First-principles data

NaRbPo [P4/nmm, tetragonal] by DFT-r2SCAN -> average volume per atom 40.0 Å^3/atom
Ti$_3$SbO$_2$ [P$\bar{3}$m1, trigonal], at a pressure of 3 GPa by LDA+U -> average DOS within approximately ±0.2 eV of the Fermi level 0.796 states/eV per atom
AlGa$_6$P$_6$As [R3m, rhombohedral] by DFT-HSE06 -> formation enthalpy -0.53 eV atom⁻¹
InGaAl2N3P [Imm2] by PET-OMat-S (machine-learned potential) -> average volume per atom 14.3 Å^3/atom